ScIn2S4 in #74, +3% shear deformation between [100] and [001] by r2SCAN meta-GGA => ⟨dNN⟩ 2.570 Å, shortest bond length from S to its first coordination sphere 2.533 Å, largest S–ligand distance in the first coordination shell 2.678 Å
WS2 in P-6m2, -0.75% biaxial strain in the (0001) plane by CHGNet 0.3.0+D3(BJ) (machine-learned potential) => total energy per atom referenced to zero strain 1.653 meV per atom, average of the two in-plane principal stresses (tension taken as positive) -1.957 GPa
LaWO4 in #15, +2% (010) biaxial strain, out-of-plane dimension fixed by DFT (PBEsol) => density of states within about 0.4 eV of the Fermi energy 0.463 states/eV per atom, total energy per atom referenced to zero strain 11.05 meV per atom, average of the two in-plane principal stresses (tension taken as positive) 6.557 GPa
C4H5N3Se5 in P-1 by vdW-DF-C09 => theoretical VBM–CBM gap 0.89 eV